DFT results

Formula & System & Method & Remark & Result \\
\hline
OH/H-terminated AlN(10$\bar{1}$0) (one OH on each surface Al, one H on each surface N) & loss peak (mostly the O-H stretch of weakly hydrogen-bonded OH bonded to Al) in the infrared difference spectrum (after less before, reacting groups only, field normal to the surface, 20 cm-1 line width) of the step O-H* + HfCl4 → O-HfCl3* + HCl, 0.9 nm² cell & r²SCAN+rVV10 & not checked against measurements; the product may have lower forms & loss of infrared intensity per cell, expressed as that of a single line of equal height 55 km/mol \\
wurtzite GaN with Li on 12.5% of the cation sites and Zr on 25% of the cation sites & stress-free, one quasi-random Ga30Zr12Li6N48 cell, lowest unconstrained path found for polarization reversal in 48 formula units & LDA & not checked against measurements & ΔE$_{sw}$ (switching barrier) 64.1 meV per formula unit \\
In-Zn-O in the amorphous phase (In:Zn at. ratio 5:1) & O atom (neighbours In at 2.13 Å (which has 5 O), In at 2.13 Å (6 O), In at 2.17 Å (4 O), Zn at 2.21 Å (5 O); 2.9 Å from the defect) at an O vacancy with one H 2.3 Å away (charge 0; as H on metal; the missing O was bonded to 3 In; the metals nearest to the vacant site are In at 1.9 Å, In at 2.1 Å, In at 2.2 Å, In at 2.9 Å and In at 3.3 Å) & r²SCAN & a learned potential made the glass; it may ionize in a larger cell; this form is never the stable one in HSE06 & s-projected atomic spin population (PAW sphere) 0.005 electrons; p-orbital spin population in the atom's PAW sphere 0.043 electrons \\
SiO$_{2}$ glass with six Si atoms per OH group (represented by Si$_{36}$O$_{75}$H$_{6}$) & one Cl2 molecule, at one cell's bottleneck, centred 0.73 Å from the nearest atom of the undisturbed glass, closest contact Cl to H 2.31 Å & r²SCAN on r²SCAN+rVV10 geometries & not checked against measurements; the glass is a bond-switching model & energy barrier for permeation from the gas phase to the highest saddle point on the most favourable path through the glass 1.35 eV; migration barrier from the lowest-energy site to the highest saddle point on the most favorable path through the glass 1.36 eV \\